At the r²SCAN level, Y2Zn3Al (Cm, no. 8) shows an interband ε2 (0.5 eV) of 67, an interband ε2 (0.75 eV) of 44, an interband ε2 (1 eV) of 35, an interband ε2 (1.25 eV) of 27, an interband ε2 (1.5 eV) of 25 and an interband ε2 (2 eV) of 14.